Rb3Tl3MnCl8 (space group No. 166) by r2SCAN+U+rVV10 shifted to the HSE06 gap → long-wavelength refractive index 1.74, optical permittivity ε_opt 3.02, optical constant n at 589 nm 1.78, long-wavelength refractive-index anisotropy 0.027, birefringence at 589 nm 0.031, Abbe's number 28
Ca2CrWO6 (space group P-1) by r2SCAN+U shifted to the HSE06 gap → long-wavelength refractive index 2.30, optical permittivity ε_opt 5.27, optical constant n at 589 nm 2.42, long-wavelength refractive-index anisotropy 0.052, birefringence at 589 nm 0.128, direct absorption onset at α = 1 μm⁻¹ 1.69 eV
Sb2O(SO4)2 (space group No. 92) by r2SCAN shifted to the HSE06 gap → long-wavelength refractive index 1.80, optical permittivity ε_opt 3.24, optical constant n at 589 nm 1.83, long-wavelength refractive-index anisotropy 0.064, birefringence at 589 nm 0.070, Abbe's number 36
Na2UO4 (space group Cmmm) by r2SCAN shifted to the HSE06 gap → long-wavelength refractive index 1.78, optical permittivity ε_opt 3.17, optical constant n at 589 nm 1.82, long-wavelength refractive-index anisotropy 0.250, birefringence at 589 nm 0.279, Abbe's number 29
C4H3KN2O4 (space group No. 15) by r2SCAN+rVV10 shifted to the HSE06 gap → long-wavelength refractive index 1.73, optical permittivity ε_opt 3.00, optical constant n at 589 nm 1.78, long-wavelength refractive-index anisotropy 0.409, birefringence at 589 nm 0.483, Abbe's number 19
CdZnO2 (space group No. 156) by r2SCAN shifted to the HSE06 gap → long-wavelength refractive index 2.19, optical permittivity ε_opt 4.80, optical constant n at 589 nm 2.40, long-wavelength refractive-index anisotropy 0.003, birefringence at 589 nm 0.126, direct absorption onset at α = 1 μm⁻¹ 1.57 eV
M-type hexaferrite BaFe12O19 by r2SCAN+U shifted to the HSE06 gap → long-wavelength refractive index 2.28, optical permittivity ε_opt 5.18, optical constant n at 589 nm 2.41, long-wavelength refractive-index anisotropy 0.085, birefringence at 589 nm 0.098, Abbe's number 12
Y3Ag3HfTe8 (space group R-3m) by r2SCAN+rVV10 shifted to the HSE06 gap → long-wavelength refractive index 3.12, optical permittivity ε_opt 9.72, optical constant n at 589 nm 4.22, long-wavelength refractive-index anisotropy 0.139, birefringence at 589 nm 0.409, direct absorption onset at α = 1 μm⁻¹ 1.57 eV
NbP2Se6 (space group P1) by r2SCAN+rVV10 shifted to the HSE06 gap → long-wavelength refractive index 3.10, optical permittivity ε_opt 9.60, optical constant n at 589 nm 3.66, long-wavelength refractive-index anisotropy 0.433, birefringence at 589 nm 0.527, direct absorption onset at α = 1 μm⁻¹ 1.18 eV
RbC3O3 (space group No. 12) by r2SCAN shifted to the HSE06 gap → long-wavelength refractive index 2.31, optical permittivity ε_opt 5.33, optical constant n at 589 nm 2.46, long-wavelength refractive-index anisotropy 1.037, birefringence at 589 nm 1.972, direct absorption onset at α = 1 μm⁻¹ 1.55 eV
Tl2MoF5 (space group No. 15) by r2SCAN+U shifted to the HSE06 gap → long-wavelength refractive index 1.85, optical permittivity ε_opt 3.41, optical constant n at 589 nm 1.90, long-wavelength refractive-index anisotropy 0.044, birefringence at 589 nm 0.053, Abbe's number 21
Cm2O2Se (space group No. 164) by r2SCAN shifted to the HSE06 gap → long-wavelength refractive index 2.39, optical permittivity ε_opt 5.71, optical constant n at 589 nm 2.49, long-wavelength refractive-index anisotropy 0.048, birefringence at 589 nm 0.055, Abbe's number 18
Li2NiW2O8 (space group No. 2) by r2SCAN+U shifted to the HSE06 gap → long-wavelength refractive index 2.13, optical permittivity ε_opt 4.55, optical constant n at 589 nm 2.19, long-wavelength refractive-index anisotropy 0.122, birefringence at 589 nm 0.138, Abbe's number 27
Rb2PrGdO4 (space group P-3m1) by r2SCAN shifted to the HSE06 gap → long-wavelength refractive index 1.86, optical permittivity ε_opt 3.47, optical constant n at 589 nm 1.90, long-wavelength refractive-index anisotropy 0.075, birefringence at 589 nm 0.082, Abbe's number 36
KTlCaCl4 (space group I4mm) by r2SCAN shifted to the HSE06 gap with spin–orbit coupling → long-wavelength refractive index 1.73, optical permittivity ε_opt 2.98, optical constant n at 589 nm 1.76, long-wavelength refractive-index anisotropy 0.046, birefringence at 589 nm 0.050, Abbe's number 28
ZnFeIrO6 (space group No. 163) by r2SCAN+U shifted to the HSE06 gap → long-wavelength refractive index 3.57, optical permittivity ε_opt 12.7, optical constant n at 589 nm 4.34, long-wavelength refractive-index anisotropy 0.756, birefringence at 589 nm 1.559, direct absorption onset at α = 1 μm⁻¹ 1.43 eV
Ca2CoSbO6 (space group No. 14) by r2SCAN+U shifted to the HSE06 gap → long-wavelength refractive index 2.10, optical permittivity ε_opt 4.39, optical constant n at 589 nm 2.21, long-wavelength refractive-index anisotropy 0.099, birefringence at 589 nm 0.133, Abbe's number 10
RbCrP2Se2S5 (space group C2) by r2SCAN+rVV10 shifted to the HSE06 gap → long-wavelength refractive index 2.35, optical permittivity ε_opt 5.51, optical constant n at 589 nm 2.51, long-wavelength refractive-index anisotropy 0.169, birefringence at 589 nm 0.232, Abbe's number 9.3
Li5InO4 (space group P2/m) by r2SCAN shifted to the HSE06 gap → long-wavelength refractive index 1.76, optical permittivity ε_opt 3.09, optical constant n at 589 nm 1.78, long-wavelength refractive-index anisotropy 0.022, birefringence at 589 nm 0.024, Abbe's number 42
chalcopyrite-type CuPN2 by r2SCAN shifted to the HSE06 gap → long-wavelength refractive index 2.32, optical permittivity ε_opt 5.37, optical constant n at 589 nm 2.38, long-wavelength refractive-index anisotropy 0.019, birefringence at 589 nm 0.022, Abbe's number 28
SrVSi2O6 (space group C2/c) by r2SCAN+U shifted to the HSE06 gap → long-wavelength refractive index 1.74, optical permittivity ε_opt 3.04, optical constant n at 589 nm 1.76, long-wavelength refractive-index anisotropy 0.030, birefringence at 589 nm 0.032, Abbe's number 53
Na2BaPu2O7 (space group I4/mmm) by r2SCAN shifted to the HSE06 gap → long-wavelength refractive index 2.05, optical permittivity ε_opt 4.22, optical constant n at 589 nm 2.13, long-wavelength refractive-index anisotropy 0.034, birefringence at 589 nm 0.030, direct absorption onset at α = 1 μm⁻¹ 3.14 eV
Ba6Zn6HfS14 (space group No. 140) by r2SCAN shifted to the HSE06 gap → long-wavelength refractive index 2.30, optical permittivity ε_opt 5.28, optical constant n at 589 nm 2.41, long-wavelength refractive-index anisotropy 0.059, birefringence at 589 nm 0.073, Abbe's number 15
KNa2DyCl6 (space group No. 146) by r2SCAN+rVV10 shifted to the HSE06 gap → long-wavelength refractive index 1.62, optical permittivity ε_opt 2.64, optical constant n at 589 nm 1.65, long-wavelength refractive-index anisotropy 0.001, birefringence at 589 nm 0.001, Abbe's number 45
Ba3Zr2TiO9 (space group No. 164) by r2SCAN shifted to the HSE06 gap → long-wavelength refractive index 2.11, optical permittivity ε_opt 4.46, optical constant n at 589 nm 2.17, long-wavelength refractive-index anisotropy 0.000, birefringence at 589 nm 0.001, Abbe's number 28
CaMo2O4 (space group No. 59) by r2SCAN+U shifted to the HSE06 gap → long-wavelength refractive index 2.23, optical permittivity ε_opt 4.98, optical constant n at 589 nm 2.35, long-wavelength refractive-index anisotropy 0.174, birefringence at 589 nm 0.237, Abbe's number 12
SiO2 (space group No. 74) by r2SCAN shifted to the HSE06 gap → long-wavelength refractive index 1.38, optical permittivity ε_opt 1.89, optical constant n at 589 nm 1.38, long-wavelength refractive-index anisotropy 0.001, birefringence at 589 nm 0.001, Abbe's number 87; vs experimental value: SiO2 (cristobalite): refractive index 1.487 (at 589 nm); SiO2 (quartz, P3121): size of the birefringence 0.009 (approximate value); SiO2 (α-quartz, P3121): electronic permittivity 2.4
RbScSe2 (space group P63/mmc) by r2SCAN+rVV10 shifted to the HSE06 gap → long-wavelength refractive index 2.38, optical permittivity ε_opt 5.67, optical constant n at 589 nm 2.57, long-wavelength refractive-index anisotropy 0.148, birefringence at 589 nm 0.224, direct absorption onset at α = 1 μm⁻¹ 3.14 eV
MgFe2O5 (space group No. 63) by r2SCAN+U shifted to the HSE06 gap → long-wavelength refractive index 2.76, optical permittivity ε_opt 7.60, optical constant n at 589 nm 2.40, long-wavelength refractive-index anisotropy 0.588, birefringence at 589 nm 0.361, direct absorption onset at α = 1 μm⁻¹ 1.44 eV
Rb4Ba2SnP4 (space group No. 9) by r2SCAN+rVV10 shifted to the HSE06 gap → long-wavelength refractive index 2.52, optical permittivity ε_opt 6.37, optical constant n at 589 nm 2.88, long-wavelength refractive-index anisotropy 0.068, birefringence at 589 nm 0.080, direct absorption onset at α = 1 μm⁻¹ 1.59 eV
HgGa2Se3S (space group No. 1) by r2SCAN+rVV10 shifted to the HSE06 gap → long-wavelength refractive index 2.66, optical permittivity ε_opt 7.06, optical constant n at 589 nm 3.00, long-wavelength refractive-index anisotropy 0.066, birefringence at 589 nm 0.193, direct absorption onset at α = 1 μm⁻¹ 2.11 eV
Sc2Br3Cl (space group No. 12) by r2SCAN+rVV10 shifted to the HSE06 gap → long-wavelength refractive index 2.85, optical permittivity ε_opt 8.11, optical constant n at 589 nm 2.35, long-wavelength refractive-index anisotropy 1.498, birefringence at 589 nm 1.046, direct absorption onset at α = 1 μm⁻¹ 0.96 eV